Calculated properties

Calculations on a surface O atom (bonded to 2 Si, and to Ta of the adsorbate; 0.9 Å below the adsorbate-free surface's top heavy atom) beside intact adsorbed TaCl5 on SiO2 (amorphous, Si-CH3 coverage 4.1 nm⁻²) (θ = 0.69 nm⁻²) with HSE06 ΔSCF on r2SCAN+rVV10 geometries (remark: its lab check passed, but had no case like this; one small patch, and a learned potential made the glass) yield a core-level O 1s binding energy (from the vacuum level of the adsorbate-free surface, calibrated to one measured line) of 537.75 eV and a core-level O 1s binding-energy shift (relative to the substrate's own line) of 0.48 eV. With r2SCAN ΔSCF on r2SCAN+rVV10 geometries, we obtain for an O atom (in C6H15O3Si; bonded to C and Si, and to Hf of the surface; one of 2 alike) of the adsorbed product of the step O-H* + Si(OEt)4 → O-Si(OEt)3* + EtOH on hydroxylated monoclinic HfO2(-111) surface (2.3 terminal OH/nm², 2.3 bridging OH/nm²) (θ = 0.76 nm⁻²) (remark: its lab check passed, but had no case like this; the product may have lower forms) a core-level O 1s binding energy (from the vacuum level of the adsorbate-free surface, calibrated to one measured line) of 537.22 eV, a core-level O 1s binding-energy shift (relative to the substrate's own line) of 2.01 eV, an initial-state part of the O 1s shift (relative to the substrate's own line) of 1.03 eV and a final-state (screening) part of the O 1s shift (relative to the substrate's own line) of 0.98 eV. With HSE06 ΔSCF on r2SCAN+rVV10 geometries, we obtain for an O atom (bonded to C and Hf, and to Al of the surface; O-C 1.42 Å, O-Hf 2.23 Å, O-surface Al 1.78 Å) of intact adsorbed Hf(OMe)4 on amorphous Al2O3 with 7.2 OH per nm² (coverage 0.90 per nm²) (remark: its lab check passed, but had no case like this; one small patch, and a learned potential made the glass; the surface is metastable, as it has a lower form; partly dissociated, with a bond stretched by over 18%; a bond of the surface opens) a core-level O 1s binding energy (from the vacuum level of the adsorbate-free surface, calibrated to one measured line) of 537.10 eV and a core-level O 1s binding-energy shift (relative to the substrate's own line) of 1.11 eV.